## a shorted capacitor of polar (Pca21) ZrO2 (001) between Si-ended NiSi2(001) electrodes, 8 cation planes thick, fluorite-type NiSi2 strained to fit the film, abrupt single-domain model, polarization counted from cubic fluorite
LDA on r2SCAN+rVV10 geometries results
remark: the same calculation in HSE06 missed its lab check; the electrode is strained by up to 5.8%; an electrode reconstructed
electron barrier (interface that the polarization points away from): 0.91 eV
electron barrier (interface that the polarization points toward): 0.87 eV
hole barrier (interface that the polarization points away from): 2.86 eV
hole barrier (interface that the polarization points toward): 2.90 eV

## zero-bias MIM junction of FE Hf$_{0.5}$Zr$_{0.5}$O$_2$(001) (Pca2_1) with Mo(110) on both sides, abrupt single-domain model, ordered alloy of 8 cation layers, bcc Mo coherently strained to the film, cubic fluorite as the polarization reference, 1/2 ML of H added at the top interface (1 ML = one per outermost cation)
LDA on r2SCAN+rVV10 geometries results
remark: not checked against measurements
difference between the polarities in the two interfaces' mean electron barrier (polarized up minus down): 0.26 eV
energy difference between the polarities (polarized up minus down): -0.16 J/m²

## pristine W(110), F atom (bonded to Hf) of intact adsorbed HfF4, θ = 0.88 nm⁻²
r2SCAN on r2SCAN+rVV10 geometries results
Bader charge of F (ground state): -0.69 e
Bader charge of F (with the core hole, counting its charge): 0.02 e
adsorbate's gain of Bader electrons with the core hole (which overstates the charge transfer): 0.73

## a-In–Ga–Zn–O with cation ratio In:Ga:Zn = 3:1:1, In atom (bonded to 5 O at 2.11 to 2.27 Å), sample 1, generated by quenching, no defect introduced
r2SCAN with semicore states results
remark: such values missed their lab check, which had only other elements; a learned potential made the glass
quadrupole coupling C_Q of ¹¹⁵In: -126 MHz

## pristine Mo(110), C atom (bonded to 3 H and N; one of 2 alike) of intact adsorbed 1,3-dimethylimidazol-2-ylidene, θ = 0.89 nm⁻²
r2SCAN ΔSCF on r2SCAN+rVV10 geometries results
remark: its lab check passed, but had no case like this
core-level C 1s binding energy (from the Fermi level, calibrated to one measured line): 286.10 eV

## (112) twinning interface in monoclinic HfO$_2$
r²SCAN results
remark: not checked against measurements
work of cleaving the perfect crystal on the boundary's planes: 3.81 J/m²

## a-In–Ga–Zn–O with cation ratio In:Ga:Zn = 2:1:1, Ga atom (bonded to 4 O; 3.74 Å from the defect) at an O vacancy (charge 0; the missing O was bonded to 2 In and 2 Zn; nearest metals Zn at 1.6 Å, Zn at 1.9 Å, In at 2.1 Å, In at 2.5 Å and Ga at 3.4 Å)
LAK on r2SCAN geometries results
remark: such values missed their lab check; a learned potential made the glass
quadrupole coupling C_Q of ⁷¹Ga: 18.6 MHz

## Si(100)-(2×1), with one H on each dimer atom, Cl atom (in Cl2P; bonded to P; one of 2 alike) of reacted PCl3 (split into Cl2P (on Si) and Cl (on Si)), coverage 0.85 per nm²
HSE06 ΔSCF on r2SCAN+rVV10 geometries results
remark: not checked against measurements; other products may be lower
core-level Cl 2p3/2 binding-energy shift (relative to Cl bonded to P in gaseous PCl3): -2.26 eV

## bare TiN(100), bis(ethylcyclopentadienyl)ruthenium adsorbed on a full inhibitor layer of trimethoxy(propyl)silane (bound by Si(nPr)(OMe)3 → SiC5H13O2* + CH3O*; 1.7 per nm²), 1.78 nm² cell
optB88-vdW//r2SCAN+rVV10 results
remark: not checked against measurements; its electronic state is in doubt
molecular adsorption energy (negative if bound): -0.85 eV

## RuF5 + H → RuF4 + HF reaction with all species adsorbed on Ru(0001)
harmonic transition-state theory on optB88-vdW//rev-vdW-DF2 results
remark: the same calculation in rev-vdW-DF2 missed its lab check on barriers; probably too high; only an estimate, as no saddle converged
log10 of the forward rate constant in s⁻¹ (200 °C, per site at unit coverages): -0.8
log10 of the forward rate constant in s⁻¹ (300 °C, per site at unit coverages): 1.7
log10 of the forward rate constant in s⁻¹ (400 °C, per site at unit coverages): 3.5
log10 of the backward rate constant in s⁻¹ (300 °C, per site at unit coverages): 3.2

## the gas-phase silylation AlF3 + SiH2Cl2 → Al(SiHCl2)F2 + HF
PBE0-D3(BJ)//ωB97X-D3(BJ) results
remark: not checked against measurements; the saddle lies below the separated products
activation enthalpy at 298 K (from separated reactants, singlet path): 147.6 kJ/mol

## isolated neutral He–Au diatomic system, lowest-lying state found, classical elastic scattering, repulsive part of the interaction, vs. relative kinetic energy
scalar-relativistic r2SCAN results
remark: not checked against measurements
momentum-transfer cross section (at 100 eV): 1.73 Å²
momentum-transfer cross section (at 300 eV): 0.928 Å²
momentum-transfer cross section (at 1000 eV): 0.408 Å²
momentum-transfer cross section (at 3000 eV): 0.163 Å²